compound  symmetry  method  remark  ΔE_mix vs. C2/m Pt3Ag2Cu2 and C2/m Ru3Ag2Cu2 [meV/atom]
Ru3Pt3Ag4Cu4  #2  HSEsol  doubtful: it includes the strain energy of another functional's geometry  5.610